According to HLE17, a 2D sheet of SnHfS4 (space group #15) (1-layer) has a calculated band gap of 1.4 eV. At the HSE03 level, the (010) surface of Rh2Ni (space group Pmmn) (9.2 Å film) shows a calculated band gap of 0.0 eV. At the hybrid DFT (HSE06) level, Ti4N (space group #221) shows a calculated band gap of 0.0 eV. At the hybrid DFT (HSE06) level, NiBaO2 (space group #152) shows a calculated band gap of 2.5 eV.